Simulation summary

intermetallic TaRh3 (space group P63/mmc, no. 194), (0001)-oriented surface, 11.0-Å-thick slab by WC -> workfunction 4.99 eV
Sr4Sb2N, (100)-oriented film, thickness ≈ 10 Å, indices referred to the ordered cell, Bi substituted for the outermost Sb by DFT-PBEsol -> workfunction 3.59 eV
intermetallic W2Mo (space group I4/mmm, no. 139), (100)-oriented surface, 11.0-Å-thick slab by DFT (LDA) -> workfunction 4.39 eV
V4SiSb2 (space group I4/mcm, no. 140), (101)-oriented surface, 10.5-Å-thick slab by WC -> workfunction 4.28 eV
copper antimonide (Cu5Sb), (010)-oriented film, approximately 8 Å thick, with Bi on the outermost Sb sites by DFT-r2SCAN -> workfunction 4.14 eV
barium silver aluminum selenide (BaAg2AlSe4) (space group I222, no. 23), (100)-oriented surface, 10.4-Å-thick slab by DFT-PBEsol (remark: doubtful: a label or description may not fit the structure that was computed) -> workfunction 5.52 eV
intermetallic Ca2LaRh (space group Cmcm, no. 63), (110)-oriented surface, 11.2-Å-thick slab by DFT-HSE06 -> workfunction 2.82 eV
Ir5ZnAl4 (space group P4/mmm), (110) surface, 8.4 Å film by DFT-PBEsol -> workfunction 5.12 eV
niobium telluride (Nb2Te3) (space group P21/m, no. 11), (010)-oriented surface, 8.9-Å-thick slab by HISS -> workfunction 4.95 eV
intermetallic MgY2Ag, (110)-oriented film, approximately 10 Å thick, with Cu on the outermost Ag sites by MS-B86bl -> workfunction 3.47 eV
strontium rhodium antimonide (Sr6RhSb2), (10-10)-oriented film, approximately 8 Å thick, indexed in the unit cell of the ordered structure by PBEsol+D3(BJ)-ATM -> workfunction 2.67 eV
intermetallic Ir3Al4 (space group R-3m, no. 166), (0001)-oriented surface, 20.2-Å-thick slab by DFT (LDA) -> workfunction 4.68 eV
Sc2ZrGa2 (space group P4/mbm), (101) surface, 12.3 Å film by r²SCAN+SOC -> workfunction 3.42 eV
intermetallic NbPd7 (space group I4/mmm, no. 139), (100)-oriented surface, 9.8-Å-thick slab by DFT-HSE06 -> workfunction 4.73 eV
Mg4Au2Sn (space group R-3m), (10-11) surface, 11.9 Å film by WC -> workfunction 3.74 eV
barium zinc antimonide (BaZn2Sb2) (space group P4/nmm, no. 129), (100)-oriented surface, 7.6-Å-thick slab by DFT-HSE06 -> workfunction 3.68 eV
intermetallic Mo4Cr5 (space group I4/mmm, no. 139), (110)-oriented surface, 18.9-Å-thick slab by MS1 -> workfunction 4.66 eV
intermetallic CrPd5Au6 (space group Immm, no. 71), (001)-oriented surface, 11.9-Å-thick slab by DFT-r2SCAN (remark: not the ground state) -> workfunction 5.19 eV
Cu2SnBr6, neutral Cu-on-Sn antisite in a sheet, 36-atom cell by DFT-PBEsol -> workfunction 5.96 eV
MgYAuCu, (110) film, about 7 Å thick, with Li for the outermost Au by DFT-HSE06 -> workfunction 3.15 eV
La2Rh2Au (space group Cmmm), (110) surface, 3.8 Å film by WC -> workfunction 2.16 eV
intermetallic CaAl4 (space group I4/mmm, no. 139), (100)-oriented surface, 6.4-Å-thick slab by DFT-r2SCAN -> workfunction 4.15 eV
Ca4Mg3 (space group R-3), (11-20) surface, 14.9 Å film by DFT-PBEsol -> workfunction 2.88 eV
intermetallic Ti3MoCo2, (101)-oriented film, thickness ≈ 9 Å, indexed as {310} in the underlying cubic cell, Ir substituted for the outermost Co by DFT-PBEsol -> workfunction 4.30 eV